crystal & space group & case & theory & C-H-N angle [degrees] \\
\hline
cubic boron nitride & F4̄3m & C_B-Hᵢ, charge 0, C3v symmetry, atom: the defect's H, with 1 C and 1 N as neighbours & DFT (r2SCAN) & 179 \\